Within DFT (r2SCAN), CsSrH$_2$F (space group P4/mmm, tetragonal) is found to have a lattice parameter a of 4.846 angstrom, a c-axis lattice parameter of 4.767 angstrom, a crystallographic density D$_x$ of 3.583 g/cm³, a mean distance to the closest neighbouring atom of 2.602 angstrom, a smallest first-neighbour distance of fluorine of 2.383 angstrom and a longest F bond length in the first coordination shell of 2.383 angstrom. Within DFT (PBEsol), LaSi$_2$TaO$_8$ (space group I-4, tetragonal) is found to have a heat of formation of -2.91 eV/atom.